Calculations on a surface W atom (bonded to 2 H and 10 W; level with the adsorbate-free surface's top heavy atom) beside reacted H2 (split into 2 × H (on W)) on bare W(110) surface (coverage 0.88 per nm²) with r2SCAN on r2SCAN+rVV10 geometries (remark: other products may be lower) yield a Bader charge of W (ground state) of 0.32 e and a Bader charge of W (with the core hole, counting its charge) of -0.27 e.